[AM05] monoclinic AsNb3P3Ta (space group Cm, No. 8) (remark: doubtful: it includes the strain energy of another functional's geometry): mixing energy relative to Nb4AsP3 and Ta4AsP3 in the Cm structure = 0.208 meV/atom